First-principles data

[HSE06 ΔSCF on r²SCAN geometries] a-InGaZnO₄ at a low density of 5.53 g/cm³, In atom (neighbours O at 2.11, 2.16, 2.18, 2.20, 2.26 and 2.31 Å; nearest metal Ga at 3.18 Å), defect-free, quenched sample 3 (remark: not checked against measurements; a learned potential made the glass): In 3d core-level shift (CLS) from the mean In binding energy in the pristine film = 0.03 eV
[LAK ΔSCF on r²SCAN geometries] amorphous phase of In-Ga-Zn-O with 3:1:1 cation stoichiometry, In atom (neighbours O at 2.07, 2.16, 2.17 and 2.19 Å; H at 1.85 Å; nearest metal In at 3.13 Å; 1.85 Å from the defect) at an O vacancy holding two H (charge 0; as two H on metals; the missing O was bonded to 3 In; nearest metals In at 2.0 Å, In at 2.2 Å, In at 2.5 Å, Zn at 2.6 Å and In at 3.6 Å) (remark: not checked against measurements; a learned potential made the glass): In 3d core-level shift (CLS) from the mean In binding energy in the pristine film = 0.46 eV
[r²SCAN ΔSCF] amorphous In-Ga-Zn oxide (In:Ga:Zn = 10:1:1), In atom (neighbours O at 2.11, 2.21, 2.22, 2.34 and 2.46 Å; H at 1.84 Å; nearest metal In at 3.36 Å; 1.84 Å from the defect) at an O vacancy holding two H (charge 0; as two H on metals; the missing O was bonded to 3 In; nearest metals In at 1.7 Å, In at 2.3 Å, In at 2.3 Å, In at 3.1 Å and In at 3.6 Å) (remark: not checked against measurements; a learned potential made the glass): In 3d core-level shift (CLS) from the mean In binding energy in the pristine film = 0.30 eV
[HSE06 ΔSCF on r²SCAN geometries] amorphous indium-zinc oxide (5:1 In:Zn), In atom (neighbours O at 2.05, 2.07, 2.09 and 2.11 Å; H at 1.93 Å; nearest metal Zn at 3.11 Å; 1.93 Å from the defect) at interstitial H (charge -1; as H on metal; nearest metals In at 1.9 Å, In at 2.3 Å, Zn at 2.6 Å, Zn at 2.9 Å and In at 3.2 Å) (remark: not checked against measurements; a learned potential made the glass; usually not the lowest form at this charge; without the cell's charged background, about 0.2 eV higher per unit of positive charge): In 3d core-level shift (CLS) from the mean In binding energy in the pristine film = -0.80 eV
[LAK ΔSCF on r²SCAN geometries] a-In₂O₃, In atom (neighbours O at 2.03, 2.10, 2.16, 2.20 and 2.25 Å; nearest metal In at 3.32 Å; 2.56 Å from the defect) at interstitial H (charge +1; as a hydroxyl; nearest metals In at 2.6 Å, In at 2.7 Å, In at 2.8 Å, In at 2.9 Å and In at 3.1 Å) (remark: not checked against measurements; a learned potential made the glass; without the cell's charged background, about 0.2 eV higher per unit of positive charge): In 3d core-level shift (CLS) from the mean In binding energy in the pristine film = 0.37 eV
[r²SCAN ΔSCF] amorphous phase of In-Ga-Zn-O with 4:2:3 cation stoichiometry, In atom (with a share of the trapped electrons; neighbours O at 2.20, 2.21, 2.33, 2.37 and 2.39 Å; nearest metal In at 3.18 Å; 2.86 Å from the defect) at interstitial H (charge -1; as a hydroxyl; nearest metals Zn at 2.5 Å, In at 2.7 Å, In at 2.7 Å, In at 2.9 Å and Ga at 3.1 Å) (remark: not checked against measurements; a learned potential made the glass; it may ionize in a larger cell; metals trap two of the electrons, and in HSE06 such forms are almost never as stable as charge +1; without the cell's charged background, about 0.2 eV higher per unit of positive charge): In 3d core-level shift (CLS) from the mean In binding energy in the pristine film = -0.14 eV
[HSE06 ΔSCF on r²SCAN geometries] amorphous In-Ga oxide (In:Ga = 1:1), In atom (with a share of the trapped electrons; neighbours O at 2.07, 2.13, 2.20 and 2.22 Å; nearest metal Ga at 2.99 Å; 1.97 Å from the defect) at an O vacancy (charge 0; the missing O was bonded to 3 In; nearest metals In at 1.8 Å, In at 2.0 Å, In at 2.0 Å, Ga at 3.2 Å and In at 3.6 Å) (remark: not checked against measurements; a learned potential made the glass): In 3d core-level shift (CLS) from the mean In binding energy in the pristine film = 0.18 eV
[HSE06 ΔSCF on r²SCAN geometries] amorphous phase of In-Ga-Zn-O with 5:1:3 cation stoichiometry, In atom (neighbours O at 2.05, 2.13, 2.22 and 2.30 Å; H at 1.89 Å; nearest metal Ga at 2.95 Å; 1.89 Å from the defect) at an O vacancy holding one H (charge +1; as H on metal; the missing O was bonded to 2 In and 1 Zn; nearest metals In at 2.1 Å, In at 2.1 Å, Zn at 2.2 Å, In at 3.2 Å and Zn at 3.2 Å) (remark: not checked against measurements; a learned potential made the glass; without the cell's charged background, about 0.2 eV higher per unit of positive charge): In 3d core-level shift (CLS) from the mean In binding energy in the pristine film = 0.86 eV